Simulation summary

Calculations on Ag2CaSnCl6 (space group R3) (on the lattice of Ag2PbSnCl6) with PBE0 yield a calculated bandgap of 5.12 eV.
Calculations on CaNi3B (space group P4mm) (in the CaPt3B lattice) with PBEsol (remark: doubtful: a control may not isolate what it is meant to, or may not be quite as described; without LO-TO splitting) yield a maximum zone-center phonon frequency (no LO-TO splitting) of 453 cm^-1.